When cubic Rh<sub>7</sub>Bi (Fm-3m) is calculated with r²SCAN, the electric field gradient V<sub>zz</sub> at Bi is 0.00 ×10²¹ V/m².